compound  system  method  remark  result
gaseous Si(NH3)⁺  doublet, cation of: amminesilicon  ωB97X-D3(BJ)  -  zero-point energy 1.015 eV; lowest harmonic vibrational frequency 325 1/cm; maximum harmonic wavenumber ν̃_max 3502 1/cm
H diffusion into the Si-terminated C54-TiSi$_2$(111) surface  axes a < b < c, the most weakly bound atom of an adsorbed layer of 10.3 H atoms/nm² (7 per cell), with the others left on the surface, from its most stable site on the surface to that up to 2.15 Å deep, no tunneling  rev-vdW-DF2 + harmonic transition-state theory  not checked against measurements; the clean surface is partly reconstructed; the shallow and deep sites lie at nearly one depth; the layer reconstructs the surface, and other reconstructions may be lower  log10 of the rate coefficient in 1/s at 200 °C 1.5; log10 of the rate coefficient in 1/s at 300 °C 3.5; log10 of the rate coefficient in 1/s at 400 °C 5.0
(Li, Ta)-codoped w-AlN with Li on 4.17% and Ta on 4.17% of cation sites  stress-free, one quasi-random Al44Li2Ta2N48 cell, single domain  r2SCAN+rVV10  this method missed its lab check  d33 7.2 pm/V; d31 -2.8 pm/V; d15 -2.6 pm/V; film piezoelectric modulus d33,f under substrate clamping, along c 5.36 pm/V
clean amorphous HfO$_2$  MoO2Cl2 adsorbed, 1.19 nm² cell  transition-state theory on r2SCAN+rVV10  one patch of a glass that a learned potential made  Arrhenius activation energy for molecular desorption (250 °C) 2.97 eV; log₁₀ of the Arrhenius prefactor for desorption of the intact molecule, in s⁻¹, at 250 °C 18.0; log10[k$_{des}$,mol (s⁻¹)] at 150 °C -17.4; log10[k$_{des}$,mol (s⁻¹)] at 250 °C -10.6; log10[k$_{des}$,mol (s⁻¹)] at 350 °C -6.0; log10[k$_{des}$,mol (s⁻¹)] at 450 °C -2.8
amorphous InGaZnO_x (In/Ga/Zn molar ratio 2/2/1)  O atom (bonded to 2 Ga and 1 Zn; 3.85 Å from the defect) at interstitial H (charge -1; as H on metal; nearest metals In at 1.9 Å, In at 2.0 Å, Ga at 2.6 Å, Ga at 3.1 Å and In at 3.1 Å)  HSE06 on r2SCAN geometries  such values missed their lab check; a learned potential made the glass; usually not the lowest form at this charge  ¹⁷O C_Q 5.78 MHz
SrF$_2$(111) facet  reaction Sr(Me2amd)* + F* + H(Me2amd)(g) → Sr(Me2amd)2* + HF(g) (Me2amd = N,N'-dimethylacetamidinate) at a top Sr atom (originally bonded to 7 F), 1.29 nm² cell  ωB97M-V//r2SCAN+rVV10  not checked against measurements  reaction energy for uptake of the ligand 1.24 eV
amorphous In2O3  O atom (bonded to 4 In; to 3 In without the defect; 3.66 Å from the defect) at an O vacancy holding one H (charge -1; as H on metal; the missing O was bonded to 3 In; nearest metals In at 2.1 Å, In at 2.4 Å, In at 2.5 Å, In at 3.2 Å and In at 3.6 Å)  r²SCAN  such values missed their lab check; a learned potential made the glass; it may ionize in a larger cell; metals trap two of the electrons, and in HSE06 such forms are almost never as stable as charge +1; includes a lasting rearrangement of the glass  ¹⁷O C_Q 2.18 MHz; EFG asymmetry parameter η 0.73
aqueous cleavage of the Si-F bond of Si(OSiH3)(OH)2-F (a cluster model of fluorinated SiO2) by OH⁻  3 further explicit waters, etchant at 1 mol/L, associative path  r2SCAN-D4/SMD//B3LYP-D4  this method missed its lab check  ΔG(separated reactants → reactant complex) at 25 °C -30.1 kJ/mol; G(TS1) − ΣG(isolated reactants) at 25 °C (Si–O bond formation and 2 H transfers) 17.8 kJ/mol; relative Gibbs energy of the intermediate adduct (25 °C, separated reactants taken as zero) -25.8 kJ/mol; Gibbs free energy of TS2 (Si–F bond cleavage) relative to the separated reactants at 25 °C -18.9 kJ/mol; G$_{rel}$ of the product complex (25 °C, reference: infinitely separated reactants) -46.4 kJ/mol